Computed values

amorphous InGaZnO4 (cooled at 3 K/ps), O atom (neighbours Ga at 1.84 Å (which has 4 O), Zn at 1.94 Å (4 O), In at 2.09 Å (5 O); 2.54 Å from the defect) at interstitial H (charge 0; as H on metal; nearest metals Zn at 1.8 Å, Ga at 2.7 Å, Zn at 2.8 Å, Ga at 3.1 Å and Ga at 3.2 Å) / r²SCAN (remark: a learned potential made the glass; this form is never the stable one in HSE06) / isotropic hyperfine interaction constant of the ¹⁷O nucleus: -40.6 MHz / oxygen-17 principal hyperfine parameter A of smallest magnitude: -31.9 MHz / ¹⁷O hyperfine coupling Ayy (intermediate-magnitude principal value): -32.0 MHz / ¹⁷O hyperfine tensor eigenvalue of greatest magnitude: -58.0 MHz
amorphous In-Ga-Zn oxide (In:Ga:Zn = 4:1:1), O atom (neighbours Zn at 1.93 Å (which has 4 O), In at 2.11 Å (5 O), In at 2.14 Å (5 O); H at 2.25 Å; 2.25 Å from the defect) at interstitial H (charge 0; as H on metal; nearest metals Zn at 1.7 Å, In at 2.5 Å, In at 2.7 Å, Zn at 2.9 Å and In at 3.1 Å) / HSE06 on r²SCAN geometries (remark: a learned potential made the glass; the structure isn't a minimum in HSE06; this form is never the stable one in HSE06) / isotropic hyperfine interaction constant of the ¹⁷O nucleus: -47.0 MHz / oxygen-17 principal hyperfine parameter A of smallest magnitude: -17.0 MHz / ¹⁷O hyperfine coupling Ayy (intermediate-magnitude principal value): -18.0 MHz / ¹⁷O hyperfine tensor eigenvalue of greatest magnitude: -107 MHz
amorphous mixed oxide of indium, gallium and zinc in the atomic proportions 2:1:1, O atom (neighbours Zn at 1.93 Å (which has 4 O), In at 2.13 Å (5 O), In at 2.22 Å (6 O), In at 2.61 Å (5 O); 2.62 Å from the defect) at an O vacancy (charge +1; the missing O was bonded to 2 In and 2 Zn; nearest metals Zn at 1.8 Å, Zn at 1.9 Å, In at 2.0 Å, In at 2.4 Å and Ga at 3.7 Å) / LAK on r²SCAN geometries (remark: not checked against measurements; a learned potential made the glass; it may ionize in a larger cell; this form is never the stable one in HSE06) / isotropic hyperfine interaction constant of the ¹⁷O nucleus: -92.0 MHz / oxygen-17 principal hyperfine parameter A of smallest magnitude: -81.0 MHz / ¹⁷O hyperfine coupling Ayy (intermediate-magnitude principal value): -81.0 MHz / ¹⁷O hyperfine tensor eigenvalue of greatest magnitude: -113 MHz
In-Ga-O in the amorphous phase (In:Ga at. ratio 1:1), O atom (neighbours Ga at 1.88 Å (which has 4 O), In at 2.03 Å (4 O), In at 2.19 Å (5 O); 2.25 Å from the defect) at an O vacancy (charge +1; the missing O was bonded to 3 In and 1 Ga; nearest metals In at 1.9 Å, In at 2.1 Å, Ga at 2.4 Å, In at 2.6 Å and In at 3.8 Å) / LAK on r²SCAN geometries (remark: not checked against measurements; a learned potential made the glass; this form is never the stable one in HSE06) / isotropic hyperfine interaction constant of the ¹⁷O nucleus: -54.2 MHz / oxygen-17 principal hyperfine parameter A of smallest magnitude: -45.1 MHz / ¹⁷O hyperfine coupling Ayy (intermediate-magnitude principal value): -45.2 MHz / ¹⁷O hyperfine tensor eigenvalue of greatest magnitude: -72.4 MHz
amorphous In-Ga-Zn oxide (In:Ga:Zn = 1:1:2), O atom (neighbours Zn at 1.99 Å (which has 4 O), In at 2.07 Å (4 O), In at 2.17 Å (6 O); 2.83 Å from the defect) at an O vacancy (charge +1; the missing O was bonded to 2 In and 1 Ga; nearest metals In at 2.1 Å, Ga at 2.5 Å, In at 2.6 Å, Zn at 3.1 Å and In at 4.0 Å) / HSE06 on r²SCAN geometries (remark: not checked against measurements; a learned potential made the glass; this form is never the stable one in HSE06) / isotropic hyperfine interaction constant of the ¹⁷O nucleus: -45.6 MHz / oxygen-17 principal hyperfine parameter A of smallest magnitude: -34.3 MHz / ¹⁷O hyperfine coupling Ayy (intermediate-magnitude principal value): -35.7 MHz / ¹⁷O hyperfine tensor eigenvalue of greatest magnitude: -66.9 MHz
Ga-Zn-O in the amorphous phase (Ga:Zn at. ratio 1:5), O atom (neighbours Ga at 1.82 Å (which has 3 O), Zn at 1.93 Å (4 O), Zn at 2.09 Å (4 O); 2.88 Å from the defect) at an O vacancy (charge +1; the missing O was bonded to 1 Ga and 3 Zn; nearest metals Ga at 1.7 Å, Zn at 1.9 Å, Zn at 2.2 Å, Zn at 2.7 Å and Zn at 3.3 Å) / HSE06 on r²SCAN geometries (remark: not checked against measurements; a learned potential made the glass; the structure isn't a minimum in HSE06; this form is never the stable one in HSE06) / isotropic hyperfine interaction constant of the ¹⁷O nucleus: -27.0 MHz / oxygen-17 principal hyperfine parameter A of smallest magnitude: -11.6 MHz / ¹⁷O hyperfine coupling Ayy (intermediate-magnitude principal value): -11.7 MHz / ¹⁷O hyperfine tensor eigenvalue of greatest magnitude: -57.7 MHz
amorphous mixed oxide of indium, gallium and zinc in the atomic proportions 2:1:3, O atom (neighbours Ga at 1.81 Å (which has 3 O), In at 2.12 Å (6 O), Ga at 2.12 Å (5 O); 5.46 Å from the defect) at an O vacancy holding one H (charge 0; as H on metal; the missing O was bonded to 1 In and 3 Zn; nearest metals Zn at 1.9 Å, Zn at 2.2 Å, In at 2.2 Å, Zn at 2.4 Å and Zn at 3.2 Å) / LAK on r²SCAN geometries (remark: not checked against measurements; a learned potential made the glass; it may ionize in a larger cell; this form is never the stable one in HSE06) / isotropic hyperfine interaction constant of the ¹⁷O nucleus: -44.0 MHz / oxygen-17 principal hyperfine parameter A of smallest magnitude: -31.8 MHz / ¹⁷O hyperfine coupling Ayy (intermediate-magnitude principal value): -32.2 MHz / ¹⁷O hyperfine tensor eigenvalue of greatest magnitude: -68.0 MHz
amorphous Ga-Zn oxide (Ga:Zn = 1:2), O atom (neighbours Zn at 1.89 Å (which has 4 O), Zn at 1.92 Å (4 O), Zn at 1.95 Å (4 O); 2.45 Å from the defect) at an O vacancy (charge +1; the missing O was bonded to 2 Ga and 2 Zn; nearest metals Ga at 1.7 Å, Zn at 2.4 Å, Zn at 2.7 Å, Ga at 2.9 Å and Zn at 3.3 Å) / r²SCAN (remark: not checked against measurements; a learned potential made the glass; it may ionize in a larger cell; this form is never the stable one in HSE06) / isotropic hyperfine interaction constant of the ¹⁷O nucleus: -45.0 MHz / oxygen-17 principal hyperfine parameter A of smallest magnitude: -35.1 MHz / ¹⁷O hyperfine coupling Ayy (intermediate-magnitude principal value): -35.2 MHz / ¹⁷O hyperfine tensor eigenvalue of greatest magnitude: -64.7 MHz
Ga-Zn-O in the amorphous phase (Ga:Zn at. ratio 1:1), O atom (neighbours Ga at 1.82 Å (which has 4 O), Ga at 1.89 Å (3 O), Ga at 1.93 Å (5 O); 2.98 Å from the defect) at an O vacancy holding one H (charge 0; as H on metal; the missing O was bonded to 2 Ga and 2 Zn; nearest metals Ga at 1.6 Å, Ga at 1.7 Å, Zn at 2.1 Å, Zn at 2.4 Å and Zn at 2.9 Å) / HSE06 on r²SCAN geometries (remark: not checked against measurements; a learned potential made the glass; this form is never the stable one in HSE06) / isotropic hyperfine interaction constant of the ¹⁷O nucleus: -29.4 MHz / oxygen-17 principal hyperfine parameter A of smallest magnitude: -21.8 MHz / ¹⁷O hyperfine coupling Ayy (intermediate-magnitude principal value): -21.8 MHz / ¹⁷O hyperfine tensor eigenvalue of greatest magnitude: -44.7 MHz
amorphous mixed oxide of indium, gallium and zinc in the atomic proportions 1:3:6, O atom (neighbours Ga at 1.85 Å (which has 3 O), Ga at 1.86 Å (4 O), Zn at 2.08 Å (4 O); 2.98 Å from the defect) at an O vacancy (charge +1; the missing O was bonded to 2 Ga and 2 Zn; nearest metals Ga at 1.9 Å, Zn at 2.4 Å, Zn at 2.4 Å, Ga at 2.7 Å and Ga at 3.5 Å) / LAK on r²SCAN geometries (remark: not checked against measurements; a learned potential made the glass; this form is never the stable one in HSE06) / isotropic hyperfine interaction constant of the ¹⁷O nucleus: -57.2 MHz / oxygen-17 principal hyperfine parameter A of smallest magnitude: -44.9 MHz / ¹⁷O hyperfine coupling Ayy (intermediate-magnitude principal value): -45.3 MHz / ¹⁷O hyperfine tensor eigenvalue of greatest magnitude: -81.3 MHz
In-Ga-O in the amorphous phase (In:Ga at. ratio 3:1), O atom (neighbours Ga at 1.90 Å (which has 3 O), In at 2.14 Å (5 O), In at 2.23 Å (6 O), In at 2.49 Å (6 O); 2.81 Å from the defect) at an O vacancy (charge +1; the missing O was bonded to 2 In and 1 Ga; nearest metals Ga at 2.0 Å, In at 2.3 Å, In at 2.4 Å, Ga at 2.9 Å and In at 3.5 Å) / LAK on r²SCAN geometries (remark: not checked against measurements; a learned potential made the glass; it may ionize in a larger cell; this form is never the stable one in HSE06) / isotropic hyperfine interaction constant of the ¹⁷O nucleus: -70.0 MHz / oxygen-17 principal hyperfine parameter A of smallest magnitude: -63.2 MHz / ¹⁷O hyperfine coupling Ayy (intermediate-magnitude principal value): -63.5 MHz / ¹⁷O hyperfine tensor eigenvalue of greatest magnitude: -83.2 MHz
amorphous In-Ga oxide (In:Ga = 1:2), O atom (neighbours Ga at 1.86 Å (which has 4 O), Ga at 1.93 Å (5 O), Ga at 1.95 Å (3 O); 4.97 Å from the defect) at an O vacancy (charge +1; the missing O was bonded to 1 In and 2 Ga; nearest metals Ga at 1.7 Å, In at 1.9 Å, Ga at 2.3 Å, In at 2.7 Å and Ga at 3.5 Å) / r²SCAN (remark: not checked against measurements; a learned potential made the glass; this form is never the stable one in HSE06) / isotropic hyperfine interaction constant of the ¹⁷O nucleus: -67.5 MHz / oxygen-17 principal hyperfine parameter A of smallest magnitude: -56.6 MHz / ¹⁷O hyperfine coupling Ayy (intermediate-magnitude principal value): -56.8 MHz / ¹⁷O hyperfine tensor eigenvalue of greatest magnitude: -89.2 MHz
In-Zn-O in the amorphous phase (In:Zn at. ratio 1:2), O atom (neighbours Zn at 2.08 Å (which has 5 O), Zn at 2.09 Å (4 O), In at 2.12 Å (5 O), In at 2.12 Å (6 O); 2.42 Å from the defect) at interstitial H (charge 0; as H on metal; nearest metals Zn at 1.8 Å, Zn at 1.8 Å, Zn at 1.9 Å, Zn at 2.8 Å and In at 3.2 Å) / LAK on r²SCAN geometries (remark: a learned potential made the glass; this form is never the stable one in HSE06) / isotropic hyperfine interaction constant of the ¹⁷O nucleus: -32.6 MHz / oxygen-17 principal hyperfine parameter A of smallest magnitude: -19.1 MHz / ¹⁷O hyperfine coupling Ayy (intermediate-magnitude principal value): -19.3 MHz / ¹⁷O hyperfine tensor eigenvalue of greatest magnitude: -59.5 MHz
amorphous mixed oxide of indium, gallium and zinc in the atomic proportions 1:4:1, O atom (neighbours Ga at 1.82 Å (which has 3 O), Zn at 1.88 Å (4 O), Zn at 1.94 Å (4 O); 2.67 Å from the defect) at an O vacancy (charge +1; the missing O was bonded to 3 Ga; nearest metals Ga at 1.8 Å, Ga at 2.0 Å, Ga at 2.2 Å, Zn at 2.9 Å and Ga at 2.9 Å) / HSE06 on r²SCAN geometries (remark: not checked against measurements; a learned potential made the glass; it may ionize in a larger cell; this form is never the stable one in HSE06) / isotropic hyperfine interaction constant of the ¹⁷O nucleus: -60.5 MHz / oxygen-17 principal hyperfine parameter A of smallest magnitude: -44.4 MHz / ¹⁷O hyperfine coupling Ayy (intermediate-magnitude principal value): -44.8 MHz / ¹⁷O hyperfine tensor eigenvalue of greatest magnitude: -92.2 MHz
Ga-Zn-O in the amorphous phase (Ga:Zn at. ratio 2:1), O atom (neighbours Ga at 1.86 Å (which has 4 O), Zn at 1.97 Å (4 O), Zn at 2.09 Å (5 O); H at 2.10 Å; 2.09 Å from the defect) at an O vacancy holding two H (charge +1; as two H on metals; the missing O was bonded to 2 Ga and 2 Zn; nearest metals Ga at 2.2 Å, Zn at 2.4 Å, Ga at 2.4 Å, Zn at 2.6 Å and Ga at 3.6 Å) / HSE06 on r²SCAN geometries (remark: a learned potential made the glass; this form is never the stable one in HSE06) / isotropic hyperfine interaction constant of the ¹⁷O nucleus: -43.0 MHz / oxygen-17 principal hyperfine parameter A of smallest magnitude: -13.0 MHz / ¹⁷O hyperfine coupling Ayy (intermediate-magnitude principal value): -14.0 MHz / ¹⁷O hyperfine tensor eigenvalue of greatest magnitude: -102 MHz
amorphous mixed oxide of indium, gallium and zinc in the atomic proportions 1:3:2, O atom (neighbours Ga at 1.82 Å (which has 3 O), Zn at 2.01 Å (5 O), In at 2.18 Å (6 O), Zn at 2.47 Å (5 O); 2.62 Å from the defect) at an O vacancy holding two H (charge +1; as one H on metal and a hydroxyl; the missing O was bonded to 2 Ga and 2 Zn; nearest metals Zn at 1.7 Å, Ga at 1.9 Å, Ga at 2.3 Å, Zn at 2.5 Å and Ga at 3.4 Å) / r²SCAN (remark: not checked against measurements; a learned potential made the glass; it may ionize in a larger cell; this form is never the stable one in HSE06) / isotropic hyperfine interaction constant of the ¹⁷O nucleus: -62.4 MHz / oxygen-17 principal hyperfine parameter A of smallest magnitude: -53.2 MHz / ¹⁷O hyperfine coupling Ayy (intermediate-magnitude principal value): -53.3 MHz / ¹⁷O hyperfine tensor eigenvalue of greatest magnitude: -80.7 MHz
amorphous mixed oxide of indium, gallium and zinc in the atomic proportions 1:2:1, O atom (neighbours Ga at 1.86 Å (which has 4 O), Zn at 1.95 Å (3 O), In at 2.10 Å (5 O); 2.91 Å from the defect) at an O vacancy (charge +1; the missing O was bonded to 2 Ga and 1 Zn; nearest metals Ga at 1.9 Å, Zn at 1.9 Å, Ga at 1.9 Å, Ga at 3.1 Å and Ga at 3.3 Å) / HSE06 on r²SCAN geometries (remark: not checked against measurements; a learned potential made the glass; the structure isn't a minimum in HSE06; this form is never the stable one in HSE06) / isotropic hyperfine interaction constant of the ¹⁷O nucleus: -20.3 MHz / oxygen-17 principal hyperfine parameter A of smallest magnitude: -14.4 MHz / ¹⁷O hyperfine coupling Ayy (intermediate-magnitude principal value): -14.5 MHz / ¹⁷O hyperfine tensor eigenvalue of greatest magnitude: -32.0 MHz
In-Ga-O in the amorphous phase (In:Ga at. ratio 1:5), O atom (neighbours Ga at 1.87 Å (which has 3 O), Ga at 1.88 Å (5 O), Ga at 1.94 Å (5 O); 3.18 Å from the defect) at an O vacancy (charge +1; the missing O was bonded to 1 In and 3 Ga; nearest metals Ga at 1.9 Å, Ga at 2.2 Å, Ga at 2.3 Å, In at 2.5 Å and Ga at 3.4 Å) / LAK on r²SCAN geometries (remark: not checked against measurements; a learned potential made the glass; this form is never the stable one in HSE06) / isotropic hyperfine interaction constant of the ¹⁷O nucleus: -79.0 MHz / oxygen-17 principal hyperfine parameter A of smallest magnitude: -70.8 MHz / ¹⁷O hyperfine coupling Ayy (intermediate-magnitude principal value): -71.2 MHz / ¹⁷O hyperfine tensor eigenvalue of greatest magnitude: -95.1 MHz
In-Zn-O in the amorphous phase (In:Zn at. ratio 1:3), O atom (neighbours Zn at 1.90 Å (which has 3 O), Zn at 2.08 Å (4 O), Zn at 2.14 Å (4 O), In at 2.21 Å (5 O); 2.59 Å from the defect) at an O vacancy holding two H (charge +1; as two H on metals; the missing O was bonded to 2 In and 2 Zn; nearest metals Zn at 1.8 Å, Zn at 2.4 Å, In at 2.5 Å, In at 2.6 Å and Zn at 2.7 Å) / HSE06 on r²SCAN geometries (remark: a learned potential made the glass; the structure isn't a minimum in HSE06; this form is never the stable one in HSE06) / isotropic hyperfine interaction constant of the ¹⁷O nucleus: -4.4 MHz / oxygen-17 principal hyperfine parameter A of smallest magnitude: 8.4 MHz / ¹⁷O hyperfine coupling Ayy (intermediate-magnitude principal value): 8.9 MHz / ¹⁷O hyperfine tensor eigenvalue of greatest magnitude: -30.6 MHz
Ga-Zn-O in the amorphous phase (Ga:Zn at. ratio 5:1), O atom (neighbours Ga at 1.86 Å (which has 4 O), Ga at 1.89 Å (3 O), Ga at 1.90 Å (4 O); 2.96 Å from the defect) at an O vacancy (charge +1; the missing O was bonded to 2 Ga and 2 Zn; nearest metals Ga at 1.8 Å, Zn at 2.0 Å, Zn at 2.2 Å, Ga at 2.3 Å and Ga at 3.2 Å) / r²SCAN (remark: not checked against measurements; a learned potential made the glass; this form is never the stable one in HSE06) / isotropic hyperfine interaction constant of the ¹⁷O nucleus: -69.1 MHz / oxygen-17 principal hyperfine parameter A of smallest magnitude: -59.9 MHz / ¹⁷O hyperfine coupling Ayy (intermediate-magnitude principal value): -60.4 MHz / ¹⁷O hyperfine tensor eigenvalue of greatest magnitude: -86.9 MHz
In-Zn-O in the amorphous phase (In:Zn at. ratio 1:1), O atom (neighbours In at 2.11 Å (which has 4 O), In at 2.17 Å (5 O), In at 2.21 Å (6 O), In at 2.53 Å (4 O); 3.21 Å from the defect) at an O vacancy (charge +1; the missing O was bonded to 3 In and 1 Zn; nearest metals In at 2.1 Å, In at 2.5 Å, Zn at 2.6 Å, In at 2.9 Å and Zn at 3.4 Å) / r²SCAN (remark: not checked against measurements; a learned potential made the glass; it may ionize in a larger cell; this form is never the stable one in HSE06) / isotropic hyperfine interaction constant of the ¹⁷O nucleus: -100 MHz / oxygen-17 principal hyperfine parameter A of smallest magnitude: -89.0 MHz / ¹⁷O hyperfine coupling Ayy (intermediate-magnitude principal value): -89.0 MHz / ¹⁷O hyperfine tensor eigenvalue of greatest magnitude: -122 MHz
amorphous mixed oxide of indium, gallium and zinc in the atomic proportions 2:3:1, O atom (neighbours Ga at 1.82 Å (which has 3 O), Ga at 1.85 Å (4 O), Zn at 1.95 Å (4 O); 3.03 Å from the defect) at an O vacancy (charge +1; the missing O was bonded to 2 In and 2 Ga; nearest metals Ga at 1.9 Å, In at 2.3 Å, Ga at 2.5 Å, In at 2.8 Å and In at 3.6 Å) / HSE06 on r²SCAN geometries (remark: not checked against measurements; a learned potential made the glass; it may ionize in a larger cell; this form is never the stable one in HSE06) / isotropic hyperfine interaction constant of the ¹⁷O nucleus: -34.6 MHz / oxygen-17 principal hyperfine parameter A of smallest magnitude: -27.0 MHz / ¹⁷O hyperfine coupling Ayy (intermediate-magnitude principal value): -27.5 MHz / ¹⁷O hyperfine tensor eigenvalue of greatest magnitude: -49.4 MHz
amorphous In-Zn oxide (In:Zn = 5:1), O atom (neighbours In at 2.13 Å (which has 4 O), In at 2.13 Å (5 O), In at 2.30 Å (4 O), In at 2.45 Å (6 O); 2.48 Å from the defect) at an O vacancy (charge +1; the missing O was bonded to 3 In and 1 Zn; nearest metals In at 1.7 Å, Zn at 2.4 Å, In at 2.7 Å, In at 2.9 Å and In at 2.9 Å) / LAK on r²SCAN geometries (remark: not checked against measurements; a learned potential made the glass; it may ionize in a larger cell; this form is never the stable one in HSE06) / isotropic hyperfine interaction constant of the ¹⁷O nucleus: -109 MHz / oxygen-17 principal hyperfine parameter A of smallest magnitude: -100 MHz / ¹⁷O hyperfine coupling Ayy (intermediate-magnitude principal value): -100 MHz / ¹⁷O hyperfine tensor eigenvalue of greatest magnitude: -129 MHz
amorphous mixed oxide of indium, gallium and zinc in the atomic proportions 1:1:4, O atom (neighbours Ga at 1.89 Å (which has 4 O), Zn at 1.99 Å (4 O), Zn at 2.02 Å (4 O), In at 2.34 Å (5 O); 2.91 Å from the defect) at an O vacancy (charge +1; the missing O was bonded to 1 In, 1 Ga and 1 Zn; nearest metals In at 1.9 Å, Zn at 2.2 Å, Ga at 2.8 Å, Zn at 3.1 Å and Zn at 3.3 Å) / r²SCAN (remark: not checked against measurements; a learned potential made the glass; it may ionize in a larger cell; this form is never the stable one in HSE06) / isotropic hyperfine interaction constant of the ¹⁷O nucleus: -107 MHz / oxygen-17 principal hyperfine parameter A of smallest magnitude: -101 MHz / ¹⁷O hyperfine coupling Ayy (intermediate-magnitude principal value): -101 MHz / ¹⁷O hyperfine tensor eigenvalue of greatest magnitude: -120 MHz